Simulation summary

HSE06@PBE gives w-BN (+3% strain along [0001], no Poisson relaxation) a calculated energy gap of 6.51 eV. Experiment gives unstrained BN (hexagonal, P63/mmc) a band gap of 6.4 eV (approximate). revTPSS predicts that rocksalt HfN (space group Fm-3m) (remark: without LO-TO splitting) has a highest Γ-point phonon frequency of 514 cm-1.